Calculations on Ti<sub>3</sub>C<sub>2</sub>N in P-3m1 with GGA-PBEsol yield a density of states within about 0.2 eV of the Fermi level of 0.234 states/eV per atom.
Calculations on In5P2As3 in I-4m2 with PET-OMAD-S (machine-learned potential) (remark: without LO-TO splitting) yield a top optical phonon of 310 cm-1.
Calculations on HfTa<sub>5</sub>Sn<sub>2</sub> in P-4m2 with GGA-PBEsol yield a volume of 18.6 Å³/atom.
With DD-RSH-CAM, we obtain for SrCaS2 in R-3m (+2% biaxial strain in the (10-10) plane) a calculated smallest direct gap of 4.766 eV.
With GGA-PBEsol, we obtain for Mg<sub>2</sub>Si<sub>2</sub>GeO<sub>8</sub> in C2 a hole mass (harmonic mean over directions) of 2.827 m_e, a shear modulus (Hill average) of 70.96 GPa, a Young's modulus (Hill average) of 186.9 GPa, a Poisson's ratio (Hill average) of 0.317 and a longitudinal speed of sound in a polycrystal of 8.023 km/s.
With vdW-DF2, we obtain for HgInBr in F-43m a mean electron mass of 0.55 m_e.
With r²SCAN, we obtain for Cs2TeCl4I2 in I4/mmm (at 1.5 GPa) a calculated smallest direct gap of 2.036 eV.
Calculations on MgTiF<sub>6</sub> in Fm-3m with GGA-PBEsol yield a volume of 14.3 Å³/atom.
Calculations on MgAl2O4 spinel in Fd-3m (+2.4% uniaxial strain along [111]) with r²SCAN yield a lattice constant a of 8.126 Å, a density of 3.524 g/cm³, a mean distance to the nearest neighbour of 1.927 Å, a shortest distance from Al to its first shell of neighbours of 1.915 Å, a longest distance from Al to its first shell of neighbours of 1.933 Å and a mean transverse strain of -0.438 %. In the lab, unstrained MgAl2O4 (Fd-3m) shows a = 8.09 Å and a density of 3.58 g/cm³ (293 K).
Calculations on ZrSeHI in Cm with rVV10 yield a volume of 21.3 Å³/atom.
Calculations on AgMn<sub>2</sub>GaSe<sub>4</sub> in I-42m (in the unit cell of AgCd<sub>2</sub>GaSe<sub>4</sub>) with r²SCAN yield a lowest optical phonon at the zone centre (negative if imaginary) of 46.72 cm⁻¹.
With HSE12s+SOC, we obtain for Cs2Al2P2S in C2/m a transverse speed of sound in a polycrystal of 2.399 km/s and an elastic Debye temperature of 260.6 K.